Calculated properties

1. orthorhombic NiO₃Te (Pnma): HSE net magnetization 0.00 μ_B/atom
2. tetragonal Cs₃F₅Zn (I4/mcm): r²SCAN net magnetization 0.00 μ_B/atom
3. monoclinic Se₁₂SnTh₄Y₂ (C2/m): r²SCAN net magnetization 0.00 μ_B/atom
4. rhombohedral DyGeSe₃ (R3̄): HSE06+D3 (remark: 4f moments left out) net magnetization 0.00 μ_B/atom
5. Heusler Pd₂SnY: r²SCAN net magnetization 0.00 μ_B/atom
6. orthorhombic InMgN₁₈Si₁₆Ti₃₆ (Amm2): r²SCAN net magnetization 0.00 μ_B/atom
7. monoclinic CuLi₅O₉Si₃ (P2₁): r²SCAN net magnetization 0.00 μ_B/atom
8. rhombohedral Ga₂In₃KO₈ (R3̄m): r²SCAN net magnetization 0.00 μ_B/atom
9. monoclinic Cs₃Se₅VZn (C2/m): r2SCAN+rVV10 net magnetization 0.00 μ_B/atom
10. monoclinic CsF₆In₂K (Pc): r²SCAN net magnetization 0.00 μ_B/atom
11. tetragonal Re₄ScSi₂ (P4₂/mnm): GGA-PBEsol net magnetization 0.00 μ_B/atom
12. tetragonal Ru₄Si₃Zn (P4/mmm): r²SCAN net magnetization 0.00 μ_B/atom
13. hexagonal AgF₂K (P6₃/mmc): r²SCAN net magnetization 0.00 μ_B/atom
14. Lu4Sc11O21 (P-1): GGA-PBEsol net magnetization 0.00 μ_B/atom
15. trigonal F₆SnSr (P3̄1c): rev-vdW-DF2 net magnetization 0.00 μ_B/atom
16. hexagonal GePtZr (P6̄m2): r²SCAN net magnetization 0.00 μ_B/atom